First-principles data

CoSi<sub>2</sub>(111) (bare, Si-Co-Si termination), Co atom (bonded to 3 C and N, and to Si of the surface) of intact adsorbed Co(CO)3(NO), coverage 0.91 per nm² by PBEsol ΔSCF on r²SCAN+rVV10 geometries (remark: its lab check passed, but had no case like this; its calibration, in a metal, may not carry over; at best metastable, as a reacted form is lower; less sure for a transition metal in a compound) → binding energy E<sub>b</sub> of the cobalt 2p3/2 level with respect to the Fermi energy after calibration to one experimental line 779.84 eV
pristine cobalt (0001) substrate, surface Co atom (bonded to 9 Co, and to Si of the adsorbate; level with the adsorbate-free surface's top heavy atom; one of 2 alike) beside the adsorbed product of the step SiMe3* → SiMe2* + Me* (earlier: SiMe3(NMe2) dissociates at its bond to NMe2), coverage 1.19 per nm² by r²SCAN ΔSCF on r²SCAN+rVV10 geometries (remark: its lab check passed, but had no case like this; its calibration, in a metal, may not carry over; the product may have lower forms; about the mean of a spin-split line) → binding energy E<sub>b</sub> of the cobalt 2p3/2 level with respect to the Fermi energy after calibration to one experimental line 778.36 eV